First-principles data

r2SCAN+D3(BJ) run on trigonal Hf3SnS7Se in P3m1 finished: electron effective mass = 0.54 electron masses
MS0 run on TaNb3Pt4Si4 in Pm (remark: doubtful: it includes the strain energy of another functional's geometry) finished: formation energy = -0.8 eV per atom